At the DFT (r2SCAN) level, Hf3TiN4 (Pm-3m) (+1% uniaxial strain along [111]) shows a DOS within ~0.2 eV of EF of 0.376 states/eV per atom, an energy relative to the unstrained structure of 1.063 meV/atom and a uniaxial stress (tension positive) of 3.467 GPa.